Relaxed structures from a DFT study of Co substituting for Ti at the (131) twin boundary in C54 TiSi2

They can include metastable forms and reference structures, such as a clean host or a free molecule. Learned potentials proposed many of the starting structures, and made any amorphous part.

A periodic cell (CoSi96Ti47), relaxed in r2SCAN with the first 24 atoms held:
144
Lattice="6.2638 7.4844 0 -3.5063 7.4844 0 0 0 27.4326" pbc="T T T"
Ti 1.402 2.964 0.413
Si 0.336 5.353 0.404
Si -0.906 8.06 0.448
Si 3.979 8.061 0.448
Ti 2.78 10.448 0.413
Si 1.715 12.837 0.404
Si 0.205 0.773 0.925
Si 1.583 8.257 0.925
Ti -2.142 5.871 0.962
Ti 2.743 5.87 0.962
Si -1.057 3.393 1.124
Si 0.322 10.877 1.124
Si 1.327 4.375 25.55
Ti 0.109 6.912 25.626
Ti 4.994 6.912 25.626
Si 2.706 11.86 25.55
Si -0.995 9.371 25.68
Si 3.89 9.371 25.68
Si -2.344 6.435 25.895
Si 2.541 6.435 25.895
Si 0.037 1.687 26.008
Si 1.417 9.171 26.008
Ti -1.098 4.062 26.09
Ti 0.281 11.545 26.09
Ti 0.248 6.974 2.625
Ti 5.134 6.974 2.626
Si 1.448 4.504 2.735
Si -0.926 9.433 2.668
Si 3.959 9.432 2.667
Si 2.828 11.987 2.732
Ti 0.146 2.378 3.233
Si -1.001 4.833 3.231
Si 3.886 4.833 3.228
Ti 1.525 9.861 3.231
Si -2.2 7.369 3.296
Si 2.685 7.368 3.293
Ti 2.598 3.523 4.987
Si 1.419 5.997 4.965
Si 0.268 8.525 5.008
Si 5.154 8.522 5.012
Ti 3.978 11.003 4.99
Si 2.8 13.478 4.963
Ti -1.024 6.392 5.543
Ti 3.863 6.386 5.534
Si -2.176 8.864 5.511
Si 2.707 8.857 5.505
Si 0.156 3.908 5.575
Si 1.534 11.388 5.567
Si -1.115 2.507 7.22
Si 0.257 9.991 7.219
Si -2.284 5.043 7.302
Si 2.597 5.05 7.293
Ti -3.444 7.513 7.255
Ti 1.433 7.523 7.264
Ti 1.325 2.912 7.84
Si 0.157 5.393 7.807
Ti 2.699 10.385 7.823
Si 1.533 12.873 7.794
Si -1.008 7.917 7.874
Si 3.877 7.904 7.855
Ti -1.117 4.035 9.532
Si -2.275 6.514 9.516
Si 2.594 6.522 9.513
Ti 0.255 11.526 9.526
Si 0.042 1.551 9.561
Si 1.425 9.048 9.58
Si 3.866 9.395 10.042
Si 1.319 4.433 10.125
Si -1.02 9.4 10.093
Si 2.708 11.911 10.12
Ti 0.154 6.922 10.205
Ti 5.041 6.897 10.152
Si 0.059 3.091 11.827
Ti -2.239 8.029 11.837
Ti 2.647 8.054 11.827
Si 1.405 10.554 11.755
Si -1.14 5.554 11.941
Si 3.752 5.608 11.962
Si 5.093 8.514 12.201
Si 1.335 5.825 12.322
Si 2.718 13.291 12.321
Ti 2.5 3.426 12.426
Ti 3.825 10.891 12.406
Si 0.209 8.593 12.567
Si 1.169 1.99 14.101
Ti 0.003 4.522 14.141
Si 3.596 6.976 14.134
Si -1.236 7.103 14.147
Si 2.235 9.43 14.055
Ti 1.341 11.99 14.11
Si 1.155 6.723 14.713
Ti 4.89 9.118 14.687
Si 2.507 14.208 14.67
Si 2.452 4.046 14.876
Si 3.802 11.532 14.855
Co 0.04 9.141 14.972
Si -1.203 5.57 16.316
Si -0.044 2.971 16.423
Si 3.689 5.542 16.369
Ti -2.394 7.976 16.382
Ti 2.508 7.99 16.397
Si 1.311 10.434 16.464
Ti 1.237 5.11 16.94
Si 3.769 10.139 16.92
Ti 2.611 12.599 16.925
Si 0.06 7.621 17.029
Si 4.951 7.61 17.023
Si -1.126 10.096 16.991
Si -0.045 1.491 18.691
Ti -1.214 3.967 18.693
Si -2.395 6.439 18.718
Si 2.493 6.443 18.73
Si 1.334 8.988 18.674
Ti 0.163 11.445 18.694
Si 0.054 6.11 19.223
Si 4.939 6.107 19.224
Ti 3.779 8.587 19.25
Si 1.226 3.583 19.287
Ti -1.109 8.578 19.264
Si 2.606 11.066 19.282
Si 2.503 4.984 20.93
Si 3.883 12.468 20.928
Ti 1.325 7.454 20.982
Ti 6.21 7.452 20.98
Si 0.158 9.931 21.013
Si 5.047 9.93 21.012
Si 1.227 2.099 21.521
Ti 0.063 4.588 21.545
Si 2.608 9.586 21.512
Ti 1.443 12.07 21.544
Si -1.116 7.061 21.583
Si 3.769 7.064 21.582
Ti 2.502 3.457 23.242
Si 0.155 8.461 23.247
Si 5.04 8.461 23.244
Ti 3.881 10.939 23.243
Si 1.35 5.942 23.277
Si 2.73 13.428 23.274
Si 0.056 3.07 23.838
Si -1.082 5.585 23.775
Si 3.804 5.586 23.772
Si 1.435 10.555 23.836
Ti -2.281 8.083 23.869
Ti 2.604 8.084 23.866

A periodic cell (CoSi96Ti47), relaxed in r2SCAN with the first 24 atoms held:
144
Lattice="6.2638 7.4844 0 -3.5063 7.4844 0 0 0 27.4326" pbc="T T T"
Ti 1.402 2.964 0.413
Si 0.336 5.353 0.404
Si -0.906 8.06 0.448
Si 3.979 8.061 0.448
Ti 2.78 10.448 0.413
Si 1.715 12.837 0.404
Si 0.205 0.773 0.925
Si 1.583 8.257 0.925
Ti -2.142 5.871 0.962
Ti 2.743 5.87 0.962
Si -1.057 3.393 1.124
Si 0.322 10.877 1.124
Si 1.327 4.375 25.55
Ti 0.109 6.912 25.626
Ti 4.994 6.912 25.626
Si 2.706 11.86 25.55
Si -0.995 9.371 25.68
Si 3.89 9.371 25.68
Si -2.344 6.435 25.895
Si 2.541 6.435 25.895
Si 0.037 1.687 26.008
Si 1.417 9.171 26.008
Ti -1.098 4.062 26.09
Ti 0.281 11.545 26.09
Ti 0.245 6.973 2.626
Ti 5.129 6.971 2.621
Si 1.447 4.501 2.734
Si -0.929 9.432 2.668
Si 3.955 9.43 2.666
Si 2.824 11.984 2.73
Ti 0.142 2.374 3.232
Si -1.005 4.83 3.229
Si 3.881 4.83 3.235
Ti 1.521 9.858 3.236
Si -2.204 7.368 3.292
Si 2.682 7.366 3.299
Ti 2.594 3.516 4.996
Si 1.414 5.995 4.969
Si 0.26 8.523 5.016
Si 5.143 8.52 5.005
Ti 3.97 10.999 4.99
Si 2.789 13.472 4.957
Ti -1.031 6.384 5.533
Ti 3.855 6.383 5.545
Si -2.189 8.856 5.506
Si 2.698 8.855 5.515
Si 0.149 3.9 5.566
Si 1.53 11.384 5.575
Si -1.129 2.497 7.207
Ti -3.467 7.503 7.247
Si 0.252 9.983 7.227
Si -2.303 5.035 7.282
Si 2.59 5.039 7.301
Ti 1.424 7.515 7.275
Ti 1.309 2.895 7.843
Si 0.139 5.387 7.789
Ti 2.693 10.38 7.848
Si 1.518 12.865 7.812
Si -1.028 7.908 7.864
Si 3.865 7.903 7.872
Si 0.018 1.529 9.537
Ti -1.136 4.044 9.521
Si -2.306 6.526 9.498
Si 2.594 6.534 9.541
Si 1.412 9.051 9.622
Ti 0.25 11.521 9.556
Si -1.043 9.356 10.023
Si 1.322 4.429 10.095
Ti 0.141 6.903 10.124
Si 3.87 9.378 10.093
Ti 5.021 6.89 10.153
Si 2.687 11.925 10.156
Co -2.32 8.078 11.491
Si 0.023 3.193 11.757
Ti 2.632 8.079 11.921
Si 1.396 10.521 11.857
Si 3.755 5.605 11.977
Si -1.137 5.654 11.95
Si 1.341 5.838 12.304
Si -0.072 8.442 12.255
Si 5.288 8.493 12.279
Si 2.738 13.37 12.29
Ti 2.438 3.425 12.388
Ti 3.87 10.932 12.359
Si 1.011 1.877 13.872
Ti -0.017 4.516 14.092
Si 2.446 9.604 14.115
Ti 1.363 12.006 14.123
Si -1.224 6.947 14.16
Si 3.639 6.917 14.169
Si 1.189 6.681 14.687
Ti 0.058 9.119 14.695
Ti 4.883 9.093 14.713
Si 2.523 14.174 14.685
Si 2.434 4.061 14.844
Si 3.819 11.547 14.84
Ti -2.372 7.999 16.307
Si -0.049 2.981 16.404
Si -1.187 5.549 16.354
Si 3.681 5.519 16.373
Ti 2.511 7.993 16.36
Si 1.33 10.48 16.452
Si -1.112 10.129 16.927
Si 3.773 10.133 16.942
Ti 2.627 12.609 16.94
Ti 1.237 5.104 16.963
Si 0.075 7.597 17.017
Si 4.959 7.602 17.02
Si -0.032 1.501 18.669
Ti -1.204 3.975 18.687
Si -2.382 6.459 18.714
Si 2.499 6.45 18.727
Si 1.348 8.98 18.68
Ti 0.162 11.447 18.703
Si 0.062 6.118 19.226
Si 4.95 6.111 19.217
Si 1.229 3.583 19.285
Ti -1.094 8.594 19.255
Ti 3.792 8.588 19.257
Si 2.615 11.075 19.279
Si 2.508 4.988 20.929
Si 3.889 12.475 20.925
Ti 1.331 7.46 20.984
Ti 6.214 7.461 20.974
Si 0.169 9.934 21.015
Si 5.055 9.937 21.006
Si 1.237 2.105 21.515
Ti 0.068 4.592 21.547
Si 2.616 9.59 21.512
Ti 1.449 12.075 21.547
Si -1.112 7.069 21.58
Si 3.775 7.067 21.582
Ti 2.506 3.458 23.245
Si 0.159 8.462 23.248
Si 5.044 8.464 23.244
Ti 3.885 10.946 23.239
Si 1.355 5.946 23.276
Si 2.734 13.433 23.272
Si 0.059 3.073 23.836
Si -1.078 5.589 23.773
Si 3.807 5.588 23.773
Si 1.439 10.557 23.835
Ti -2.278 8.086 23.866
Ti 2.608 8.085 23.865

A periodic cell (CoSi96Ti47), relaxed in r2SCAN with the first 24 atoms held:
144
Lattice="6.2638 7.4844 0 -3.5063 7.4844 0 0 0 27.4326" pbc="T T T"
Ti 1.402 2.964 0.413
Si 0.336 5.353 0.404
Si -0.906 8.06 0.448
Si 3.979 8.061 0.448
Ti 2.78 10.448 0.413
Si 1.715 12.837 0.404
Si 0.205 0.773 0.925
Si 1.583 8.257 0.925
Ti -2.142 5.871 0.962
Ti 2.743 5.87 0.962
Si -1.057 3.393 1.124
Si 0.322 10.877 1.124
Si 1.327 4.375 25.55
Ti 0.109 6.912 25.626
Ti 4.994 6.912 25.626
Si 2.706 11.86 25.55
Si -0.995 9.371 25.68
Si 3.89 9.371 25.68
Si -2.344 6.435 25.895
Si 2.541 6.435 25.895
Si 0.037 1.687 26.008
Si 1.417 9.171 26.008
Ti -1.098 4.062 26.09
Ti 0.281 11.545 26.09
Ti 0.245 6.968 2.63
Ti 5.13 6.97 2.63
Si 1.445 4.497 2.737
Si -0.931 9.427 2.669
Si 3.955 9.428 2.671
Si 2.822 11.982 2.737
Ti 0.14 2.368 3.242
Si -1.007 4.824 3.236
Si 3.879 4.826 3.236
Ti 1.519 9.853 3.242
Si -2.203 7.359 3.303
Si 2.682 7.362 3.303
Ti 2.591 3.508 4.999
Si 1.411 5.982 4.973
Si 0.257 8.51 5.018
Si 5.143 8.513 5.025
Ti 3.969 10.992 5.001
Si 2.792 13.468 4.976
Si -2.189 8.845 5.523
Si 2.693 8.843 5.52
Si 0.148 3.89 5.583
Ti -1.032 6.374 5.558
Ti 3.851 6.373 5.553
Si 1.528 11.372 5.579
Si -1.134 2.493 7.228
Si 0.247 9.968 7.223
Si -2.297 5.019 7.316
Si 2.59 5.02 7.307
Ti -3.462 7.502 7.285
Ti 1.421 7.497 7.285
Si 0.143 5.355 7.818
Si 1.524 12.855 7.815
Ti 1.31 2.876 7.861
Si -1.023 7.897 7.891
Si 3.864 7.9 7.885
Ti 2.678 10.365 7.864
Si -2.3 6.487 9.539
Si 2.592 6.492 9.548
Ti 0.251 11.491 9.54
Si 0.014 1.532 9.618
Ti -1.111 4.015 9.582
Si 1.376 9.033 9.624
Si 1.329 4.398 10.117
Ti 0.146 6.85 10.14
Ti 5.024 6.859 10.149
Si -1.064 9.363 10.08
Si 3.81 9.355 10.07
Si 2.68 11.876 10.159
Si 0.114 3.079 11.891
Si 1.307 10.541 11.925
Si -1.142 5.601 11.975
Si 3.739 5.59 11.985
Ti 2.579 8.038 11.951
Ti -2.296 8.063 11.968
Si 5.037 8.522 12.128
Si 0.148 8.394 12.165
Co 2.458 3.614 12.256
Si 1.327 5.771 12.279
Si 2.701 13.26 12.268
Ti 3.841 10.917 12.367
Si 1.123 2.211 14.1
Ti -0.021 4.551 14.133
Si 2.479 9.661 14.145
Ti 1.386 12.033 14.137
Si -1.184 6.926 14.194
Si 3.698 6.913 14.168
Si 1.209 6.752 14.582
Ti 4.965 9.136 14.608
Ti 0.052 9.175 14.564
Si 2.59 14.234 14.581
Si 2.45 4.126 14.746
Si 3.837 11.621 14.819
Ti -2.367 8.008 16.337
Ti 2.524 8.008 16.325
Si -0.047 3 16.435
Si -1.181 5.562 16.388
Si 3.69 5.559 16.371
Si 1.326 10.474 16.435
Ti 1.253 5.136 16.93
Si -1.113 10.16 16.915
Si 3.776 10.15 16.914
Ti 2.622 12.617 16.922
Si 0.085 7.641 16.979
Si 4.966 7.625 16.988
Si -0.032 1.512 18.657
Ti -1.205 3.984 18.682
Si -2.387 6.465 18.715
Si 2.502 6.468 18.712
Si 1.353 8.995 18.662
Ti 0.174 11.466 18.682
Si 0.064 6.134 19.199
Si 4.945 6.131 19.206
Ti -1.093 8.605 19.228
Ti 3.793 8.603 19.236
Si 1.238 3.599 19.265
Si 2.616 11.083 19.269
Si 2.511 4.998 20.915
Si 3.89 12.485 20.918
Ti 1.332 7.47 20.968
Ti 6.215 7.471 20.967
Si 0.167 9.944 20.998
Si 5.054 9.945 21.001
Si 1.236 2.115 21.501
Ti 0.07 4.604 21.532
Si 2.616 9.599 21.502
Ti 1.45 12.084 21.534
Si -1.11 7.081 21.567
Si 3.776 7.077 21.572
Ti 2.506 3.464 23.233
Si 0.16 8.469 23.238
Si 5.046 8.469 23.239
Ti 3.885 10.947 23.236
Si 1.355 5.953 23.266
Si 2.734 13.435 23.268
Si 0.061 3.076 23.831
Si -1.078 5.592 23.767
Si 3.807 5.593 23.767
Si 1.439 10.561 23.831
Ti -2.276 8.089 23.862
Ti 2.608 8.09 23.861

A periodic cell (CoSi96Ti47), relaxed in r2SCAN with the first 24 atoms held:
144
Lattice="6.2638 7.4844 0 -3.5063 7.4844 0 0 0 27.4326" pbc="T T T"
Ti 1.402 2.964 0.413
Si 0.336 5.353 0.404
Si -0.906 8.06 0.448
Si 3.979 8.061 0.448
Ti 2.78 10.448 0.413
Si 1.715 12.837 0.404
Si 0.205 0.773 0.925
Si 1.583 8.257 0.925
Ti -2.142 5.871 0.962
Ti 2.743 5.87 0.962
Si -1.057 3.393 1.124
Si 0.322 10.877 1.124
Si 1.327 4.375 25.55
Ti 0.109 6.912 25.626
Ti 4.994 6.912 25.626
Si 2.706 11.86 25.55
Si -0.995 9.371 25.68
Si 3.89 9.371 25.68
Si -2.344 6.435 25.895
Si 2.541 6.435 25.895
Si 0.037 1.687 26.008
Si 1.417 9.171 26.008
Ti -1.098 4.062 26.09
Ti 0.281 11.545 26.09
Ti 0.245 6.973 2.629
Ti 5.13 6.972 2.626
Si 1.445 4.5 2.736
Si -0.93 9.43 2.668
Si 3.954 9.429 2.667
Si 2.824 11.983 2.733
Ti 0.141 2.372 3.24
Si -1.005 4.829 3.235
Si 3.88 4.829 3.235
Ti 1.52 9.856 3.24
Si -2.204 7.365 3.299
Si 2.682 7.366 3.301
Ti 2.591 3.515 4.997
Si 1.413 5.99 4.971
Si 0.259 8.516 5.018
Si 5.144 8.515 5.017
Ti 3.969 10.998 4.995
Si 2.791 13.473 4.969
Ti -1.032 6.379 5.546
Ti 3.853 6.378 5.549
Si 2.695 8.849 5.516
Si -2.187 8.852 5.514
Si 0.148 3.9 5.578
Si 1.528 11.383 5.579
Si -1.133 2.495 7.218
Si 0.249 9.98 7.226
Si -2.301 5.035 7.307
Si 2.586 5.039 7.309
Ti -3.459 7.506 7.273
Ti 1.426 7.513 7.287
Ti 1.308 2.893 7.841
Si 0.14 5.378 7.805
Ti 2.687 10.374 7.845
Si 1.513 12.862 7.808
Si -1.021 7.902 7.872
Si 3.869 7.897 7.877
Ti -1.136 4.029 9.538
Si -2.293 6.508 9.536
Si 0.017 1.528 9.556
Si 2.599 6.516 9.552
Si 1.397 9.036 9.59
Ti 0.251 11.52 9.557
Si 1.31 4.414 10.118
Si -1.061 9.385 10.066
Si 3.826 9.376 10.068
Si 2.694 11.905 10.131
Ti 0.148 6.889 10.152
Ti 5.031 6.875 10.173
Si 0.049 3.134 11.834
Ti -2.249 8.055 11.931
Si 1.43 10.626 11.885
Si -1.136 5.611 11.96
Si 3.751 5.599 11.975
Ti 2.647 8.083 11.973
Si 0.2 8.553 12.173
Si 5.101 8.568 12.163
Si 1.337 5.799 12.29
Ti 3.872 10.921 12.35
Si 2.708 13.279 12.271
Ti 2.464 3.418 12.368
Co 1.377 12.192 14.028
Si 1.018 2.145 14.115
Ti -0.025 4.543 14.117
Si -1.231 6.897 14.157
Si 3.654 6.919 14.155
Si 2.397 9.704 14.156
Si 1.175 6.723 14.626
Si 2.547 14.195 14.605
Ti 0 9.105 14.662
Ti 4.861 9.102 14.664
Si 2.512 4.111 14.815
Si 3.762 11.652 14.819
Ti -2.373 7.997 16.323
Ti 2.522 7.998 16.322
Si -0.065 2.994 16.414
Si -1.189 5.541 16.367
Si 3.713 5.552 16.428
Si 1.32 10.412 16.537
Ti 1.274 5.122 16.908
Si -1.121 10.16 16.894
Si 3.757 10.165 16.892
Si 0.076 7.611 16.998
Si 4.971 7.614 16.986
Ti 2.629 12.589 16.97
Si -0.031 1.51 18.659
Ti -1.219 3.974 18.677
Si -2.381 6.461 18.715
Si 2.502 6.453 18.719
Si 1.347 8.98 18.671
Ti 0.168 11.454 18.688
Si 0.067 6.113 19.209
Si 4.954 6.116 19.221
Ti -1.098 8.592 19.239
Ti 3.794 8.592 19.241
Si 1.229 3.592 19.279
Si 2.614 11.073 19.282
Si 2.508 4.994 20.92
Si 3.889 12.476 20.922
Ti 1.329 7.457 20.974
Ti 6.214 7.466 20.969
Si 0.167 9.932 21.003
Si 5.049 9.938 21.004
Si 1.236 2.111 21.503
Ti 0.069 4.593 21.54
Si 2.613 9.585 21.514
Ti 1.448 12.074 21.538
Si -1.111 7.072 21.577
Si 3.775 7.068 21.578
Ti 2.504 3.46 23.237
Si 0.16 8.463 23.244
Si 5.045 8.465 23.243
Ti 3.883 10.945 23.237
Si 1.352 5.945 23.275
Si 2.732 13.432 23.269
Si 0.059 3.074 23.833
Si -1.08 5.591 23.769
Si 3.806 5.589 23.768
Si 1.438 10.557 23.834
Ti -2.278 8.087 23.863
Ti 2.608 8.085 23.863

A periodic cell (CoSi96Ti47), relaxed in r2SCAN with the first 24 atoms held:
144
Lattice="6.2638 7.4844 0 -3.5063 7.4844 0 0 0 27.4326" pbc="T T T"
Ti 1.402 2.964 0.413
Si 0.336 5.353 0.404
Si -0.906 8.06 0.448
Si 3.979 8.061 0.448
Ti 2.78 10.448 0.413
Si 1.715 12.837 0.404
Si 0.205 0.773 0.925
Si 1.583 8.257 0.925
Ti -2.142 5.871 0.962
Ti 2.743 5.87 0.962
Si -1.057 3.393 1.124
Si 0.322 10.877 1.124
Si 1.327 4.375 25.55
Ti 0.109 6.912 25.626
Ti 4.994 6.912 25.626
Si 2.706 11.86 25.55
Si -0.995 9.371 25.68
Si 3.89 9.371 25.68
Si -2.344 6.435 25.895
Si 2.541 6.435 25.895
Si 0.037 1.687 26.008
Si 1.417 9.171 26.008
Ti -1.098 4.062 26.09
Ti 0.281 11.545 26.09
Ti 0.242 6.974 2.627
Ti 5.126 6.974 2.626
Si 1.443 4.502 2.735
Si -0.932 9.432 2.669
Si 3.952 9.432 2.669
Si 2.821 11.987 2.735
Ti 0.138 2.375 3.24
Si -1.008 4.83 3.234
Si 3.877 4.83 3.237
Ti 1.517 9.86 3.242
Si -2.207 7.368 3.3
Si 2.678 7.368 3.302
Ti 2.586 3.517 4.998
Si 1.408 5.993 4.974
Si 0.254 8.521 5.021
Si 5.137 8.521 5.019
Ti 3.963 11.002 4.996
Si 2.784 13.476 4.972
Ti -1.038 6.381 5.544
Si -2.195 8.853 5.512
Si 2.689 8.856 5.521
Si 0.142 3.901 5.576
Ti 3.847 6.383 5.553
Si 1.522 11.387 5.585
Si -1.145 2.499 7.222
Si 0.24 9.984 7.226
Si -2.309 5.041 7.307
Si 2.579 5.038 7.313
Ti -3.471 7.514 7.277
Ti 1.417 7.513 7.28
Ti 1.296 2.894 7.841
Si 0.129 5.378 7.802
Si 1.509 12.867 7.822
Si -1.03 7.904 7.874
Si 3.857 7.909 7.889
Ti 2.679 10.386 7.86
Ti -1.149 4.032 9.539
Si -2.312 6.507 9.543
Si 2.583 6.51 9.547
Si 0.001 1.542 9.569
Si 1.387 9.026 9.579
Ti 0.24 11.514 9.56
Si 1.297 4.4 10.11
Ti 0.125 6.887 10.14
Si -1.076 9.384 10.059
Si 3.815 9.386 10.097
Ti 5.017 6.893 10.18
Si 2.683 11.905 10.16
Si 0.03 3.12 11.883
Ti -2.277 8.084 11.922
Si 1.418 10.59 11.903
Si -1.154 5.645 11.994
Si 3.742 5.613 11.996
Ti 2.605 8.054 11.963
Si 1.309 5.783 12.207
Si 0.166 8.529 12.158
Si 5.059 8.545 12.216
Si 2.701 13.302 12.322
Ti 2.459 3.444 12.389
Ti 3.846 10.935 12.418
Ti -0.007 4.603 14.14
Si 1.034 2.194 14.175
Si -1.2 6.942 14.221
Si 3.703 6.928 14.223
Si 2.445 9.669 14.179
Ti 1.332 12.04 14.187
Si 1.234 6.962 14.327
Ti 4.907 9.142 14.715
Ti 0.005 9.194 14.671
Si 2.585 14.228 14.673
Si 2.396 4.166 14.878
Si 3.843 11.63 14.88
Ti 2.525 8.017 16.324
Si -1.063 5.549 16.416
Si 3.652 5.574 16.417
Ti -2.33 8.041 16.375
Si -0.027 3.073 16.494
Si 1.327 10.514 16.471
Si 3.783 10.176 16.943
Si 4.983 7.619 17.028
Si 0.096 7.695 16.982
Si -1.093 10.171 16.969
Ti 2.641 12.622 16.962
Co 1.306 5.008 17.068
Si -0.02 1.533 18.672
Ti -1.2 3.966 18.724
Si 2.482 6.413 18.686
Si -2.37 6.459 18.727
Si 1.367 8.988 18.692
Ti 0.192 11.464 18.727
Si 0.051 6.108 19.232
Si 4.949 6.136 19.207
Ti -1.076 8.593 19.238
Ti 3.797 8.592 19.23
Si 1.25 3.598 19.276
Si 2.629 11.083 19.284
Si 2.516 5.003 20.914
Ti 1.337 7.451 20.941
Si 3.892 12.476 20.934
Ti 6.223 7.458 20.984
Si 0.169 9.933 21.017
Si 5.053 9.926 21.012
Si 1.244 2.099 21.51
Ti 0.075 4.587 21.539
Si 2.621 9.584 21.511
Ti 1.451 12.08 21.532
Si -1.097 7.069 21.577
Si 3.778 7.07 21.573
Ti 2.508 3.459 23.234
Si 0.164 8.461 23.243
Si 5.047 8.46 23.247
Ti 3.887 10.941 23.237
Si 1.352 5.95 23.269
Si 2.735 13.427 23.275
Si 0.063 3.071 23.833
Si -1.078 5.587 23.771
Si 3.806 5.591 23.766
Si 1.441 10.558 23.833
Ti -2.273 8.085 23.859
Ti 2.611 8.083 23.863

A periodic cell (CoSi96Ti47), relaxed in r2SCAN with the first 24 atoms held:
144
Lattice="6.2638 7.4844 0 -3.5063 7.4844 0 0 0 27.4326" pbc="T T T"
Ti 1.402 2.964 0.413
Si 0.336 5.353 0.404
Si -0.906 8.06 0.448
Si 3.979 8.061 0.448
Ti 2.78 10.448 0.413
Si 1.715 12.837 0.404
Si 0.205 0.773 0.925
Si 1.583 8.257 0.925
Ti -2.142 5.871 0.962
Ti 2.743 5.87 0.962
Si -1.057 3.393 1.124
Si 0.322 10.877 1.124
Si 1.327 4.375 25.55
Ti 0.109 6.912 25.626
Ti 4.994 6.912 25.626
Si 2.706 11.86 25.55
Si -0.995 9.371 25.68
Si 3.89 9.371 25.68
Si -2.344 6.435 25.895
Si 2.541 6.435 25.895
Si 0.037 1.687 26.008
Si 1.417 9.171 26.008
Ti -1.098 4.062 26.09
Ti 0.281 11.545 26.09
Ti 0.248 6.975 2.625
Ti 5.133 6.976 2.626
Si 1.449 4.504 2.734
Si -0.925 9.434 2.668
Si 3.959 9.434 2.67
Si 2.828 11.989 2.733
Ti 0.146 2.378 3.234
Si -1 4.833 3.23
Si 3.885 4.834 3.229
Ti 1.525 9.863 3.235
Si -2.199 7.371 3.296
Si 2.685 7.371 3.295
Ti 2.599 3.524 4.992
Si 1.422 5.999 4.969
Si 0.268 8.527 5.015
Si 5.153 8.529 5.016
Ti 3.978 11.009 4.994
Si 2.8 13.484 4.969
Ti -1.022 6.389 5.539
Ti 3.863 6.391 5.54
Si -2.179 8.863 5.507
Si 2.706 8.862 5.507
Si 0.158 3.91 5.571
Si 1.536 11.394 5.571
Si -1.118 2.512 7.218
Si 0.26 9.994 7.215
Si 2.6 5.049 7.3
Si -2.285 5.05 7.301
Ti -3.447 7.523 7.268
Ti 1.438 7.523 7.269
Ti 1.322 2.908 7.834
Si 0.152 5.393 7.802
Ti 2.7 10.394 7.834
Si 1.533 12.879 7.804
Si -1.006 7.917 7.866
Si 3.879 7.917 7.869
Ti -1.117 4.054 9.547
Si -2.276 6.532 9.532
Si 2.611 6.528 9.537
Ti 0.262 11.529 9.531
Si 0.032 1.56 9.556
Si 1.412 9.039 9.554
Si 1.334 4.436 10.123
Si -1.041 9.399 10.062
Si 3.844 9.407 10.065
Si 2.706 11.928 10.136
Ti 0.164 6.903 10.152
Ti 5.047 6.907 10.163
Si 0.068 3.134 11.839
Si 1.442 10.625 11.83
Ti -2.218 8.079 11.936
Ti 2.669 8.075 11.915
Si -1.121 5.622 11.962
Si 3.756 5.618 11.974
Si 0.24 8.578 12.179
Si 5.104 8.569 12.178
Si 1.344 5.829 12.316
Si 2.716 13.293 12.309
Ti 2.488 3.457 12.358
Ti 3.861 10.929 12.396
Si 1.014 2.131 14.078
Ti -0.045 4.532 14.135
Si 2.386 9.613 14.122
Ti 1.347 12.013 14.149
Si -1.265 6.911 14.155
Si 3.681 6.9 14.18
Si 1.129 6.707 14.685
Ti -0.037 9.089 14.674
Ti 4.866 9.098 14.688
Si 2.608 14.261 14.732
Si 3.783 11.587 14.841
Si 2.407 4.022 14.862
Ti 2.5 7.989 16.33
Si -0.125 2.997 16.441
Si -1.239 5.531 16.404
Si 3.654 5.535 16.359
Si 1.266 10.443 16.439
Co -2.396 7.957 16.594
Ti 1.189 5.087 16.948
Si -1.198 10.051 16.918
Si 3.736 10.121 16.946
Si 0.002 7.595 17.023
Si 5 7.587 17.015
Ti 2.584 12.579 16.964
Si -0.025 1.484 18.692
Ti -1.224 3.951 18.704
Si -2.402 6.444 18.726
Si 2.485 6.437 18.716
Si 1.335 8.968 18.663
Ti 0.148 11.431 18.68
Si 0.04 6.118 19.204
Si 4.93 6.109 19.2
Ti 3.8 8.579 19.227
Si 1.221 3.572 19.276
Ti -1.095 8.57 19.276
Si 2.59 11.061 19.295
Si 2.501 4.987 20.917
Si 3.878 12.463 20.93
Ti 6.21 7.447 20.978
Ti 1.319 7.452 20.969
Si 0.165 9.932 21.011
Si 5.046 9.916 21.01
Si 1.234 2.093 21.521
Ti 0.06 4.579 21.543
Si 2.612 9.578 21.511
Ti 1.439 12.071 21.544
Si -1.116 7.058 21.588
Si 3.767 7.065 21.579
Ti 2.501 3.458 23.237
Si 0.157 8.457 23.246
Si 5.041 8.457 23.246
Ti 3.881 10.938 23.235
Si 1.35 5.942 23.267
Si 2.73 13.424 23.274
Si 0.057 3.068 23.838
Si -1.082 5.581 23.775
Si 3.803 5.587 23.77
Si 1.436 10.555 23.836
Ti -2.28 8.081 23.865
Ti 2.603 8.081 23.864
